Calculated properties

Q: What does r²SCAN+rVV10 give for HgCd3Se8 (space group R-3)?
A: The B0 is 59 GPa.

Q: What does r²SCAN+rVV10 give for the (110) surface of UTa3 (space group Fm-3m)?
A: The surface energy σ is 2.50 J m-2.